Computed values

According to r²SCAN-L, Ag2Au (Cmcm, No. 63) has a density of states within about 0.2 eV of the Fermi level of 0.281 states/eV per atom.

At the optB86b-vdW level, SrZnGaGe2 (I-4m2, No. 119) shows a density of states within about 0.2 eV of the Fermi level of 0.300 states/eV per atom.

At the WC level, SrNi2Zn3 (P6/mmm) shows a density of states within about 0.2 eV of the Fermi level of 0.528 states/eV per atom.

At the PBEsol level, LaMnSi2 (Cmcm) shows a density of states within about 0.2 eV of the Fermi level of 0.444 states/eV per atom, a spin polarisation near the Fermi level of -20.51 % and a largest spin moment on one atom of 1.827 μB. In experiments on LaMnSi2 (Cmcm), the ordered moment is 2.07 μB (TbFeSi2 type, for Mn, neutron diffraction).

According to r2SCAN, C15 Laves phase BaPt2 has a density of states within about 0.2 eV of the Fermi level of 0.506 states/eV per atom, a Drude plasma energy (mean over directions) of 3.374 eV and a resistivity times mean free path, ρλ (mean over directions) of 20.57 10⁻¹⁶ Ω m².

At the LDA level, L12 Pt3In (Pm-3m) (+1.2% uniaxial strain along [001]) shows a density of states within about 0.2 eV of the Fermi level of 0.743 states/eV per atom, a mean Fermi velocity of 4.011 10⁵ m/s, an energy relative to the unstrained cell of 1.175 meV/atom and a uniaxial stress, positive in tension of 1.897 GPa.

At the r²SCAN+SOC level, Sc2Te (I4/mmm, No. 139) (+3% (001) biaxial strain, out-of-plane dimension fixed) shows a density of states within about 0.2 eV of the Fermi level of 1.021 states/eV per atom, an energy relative to the unstrained cell of 19.88 meV/atom and a mean in-plane stress, positive in tension of 4.388 GPa.

According to PBEsol, MgScNi (Cmcm) has a density of states within about 0.2 eV of the Fermi level of 0.733 states/eV per atom, a shear modulus (Hill average) of 34.90 GPa, a Young's modulus (Hill average) of 91.95 GPa, a Drude plasma energy (mean over directions) of 4.204 eV, a resistivity times mean free path, ρλ (mean over directions) of 12.33 10⁻¹⁶ Ω m² and a Poisson's ratio (Hill average) of 0.318.

At the mBEEF level, HfCoGe2 (P4/nmm) (+3% biaxial strain in the (110) plane) shows a density of states within about 0.2 eV of the Fermi level of 0.422 states/eV per atom.

At the BLYP level, TaCuAl (P4/nmm, No. 129) shows a density of states within about 0.2 eV of the Fermi level of 0.529 states/eV per atom.

According to PBEsol+SOC, CrFe2Pd2 (I4/mmm, No. 139) (at 1.5 GPa) (remark: doubtful: the result may owe much to the strain of another method's geometry) has a density of states within about 0.2 eV of the Fermi level of 1.034 states/eV per atom and a largest spin moment on one atom of 2.526 μB.

At the LDA level, ScPtPdIn (F-43m, No. 216) shows a density of states within about 0.2 eV of the Fermi level of 0.467 states/eV per atom, a mean Fermi velocity of 6.672 10⁵ m/s, a shear modulus (Hill average) of 40.20 GPa, a Young's modulus (Hill average) of 111.3 GPa and a Poisson's ratio (Hill average) of 0.385.

According to PBEsol, ScAlSi (I4/mmm, No. 139) has a density of states within about 0.2 eV of the Fermi level of 0.423 states/eV per atom, a shear modulus (Hill average) of 55.71 GPa, a Young's modulus (Hill average) of 141.4 GPa, an elastic constant C11 of 172.1 GPa, an elastic constant C12 of 89.04 GPa and an elastic constant C13 of 39.56 GPa.

According to HSE06, PdPtGeSi (Pmc21, No. 26) (with the lattice vectors of CoPtGeSi) has a density of states within about 0.2 eV of the Fermi level of 0.205 states/eV per atom.

At the PBEsol+SOC level, ZnZr (P4/nmm, No. 129) shows a density of states within about 0.2 eV of the Fermi level of 0.723 states/eV per atom and a mean Fermi velocity of 3.646 10⁵ m/s.

According to HISS, PdCu5 (Cmmm) has a density of states within about 0.2 eV of the Fermi level of 0.214 states/eV per atom.

At the LDA level, Ga3Al2N3Sb2 (R3m, No. 160) (remark: doubtful) shows a density of states within about 0.2 eV of the Fermi level of 0.214 states/eV per atom.

According to PBEsol, LaYCu2Ga2 (P-3m1, No. 164) (with the lattice vectors of LaYCu2Si2) has a density of states within about 0.2 eV of the Fermi level of 0.921 states/eV per atom, a Drude plasma energy (mean over directions) of 4.313 eV, a Drude plasma energy (in the basal plane) of 4.494 eV, a Drude plasma energy (along c) of 3.926 eV, a resistivity times mean free path, ρλ (mean over directions) of 10.97 10⁻¹⁶ Ω m² and a resistivity times mean free path, ρλ (in the basal plane) of 10.46 10⁻¹⁶ Ω m².

At the BLYP level, W2Co (Cmmm, No. 65) shows a density of states within about 0.2 eV of the Fermi level of 0.924 states/eV per atom.

At the r2SCAN level, PtNiSi2 (P4mm) shows a density of states within about 0.2 eV of the Fermi level of 0.240 states/eV per atom, a mean Fermi velocity of 5.911 10⁵ m/s, a Drude plasma energy (mean over directions) of 4.694 eV, a Drude plasma energy (in the basal plane) of 4.446 eV, a Drude plasma energy (along c) of 5.153 eV and a resistivity times mean free path, ρλ (mean over directions) of 17.86 10⁻¹⁶ Ω m².

According to r²SCAN+rVV10, Mg3Zn2Cu (Cmmm) has a density of states within about 0.2 eV of the Fermi level of 0.272 states/eV per atom.

According to PBEsol, Ir3Ga (P4/mmm, No. 123) has a density of states within about 0.2 eV of the Fermi level of 0.831 states/eV per atom, a mean Fermi velocity of 4.436 10⁵ m/s, a shear modulus (Hill average) of 113.2 GPa, a Young's modulus (Hill average) of 301.4 GPa, an elastic constant C11 of 557.8 GPa and an elastic constant C12 of 145.5 GPa.

According to r²SCAN+rVV10, InSbS (P21/m, No. 11) (with the lattice vectors of InAsS) has a density of states within about 0.2 eV of the Fermi level of 0.255 states/eV per atom.

According to rev-vdW-DF2, Hf2TiSe4Te2 (C2/m) has a density of states within about 0.2 eV of the Fermi level of 0.282 states/eV per atom.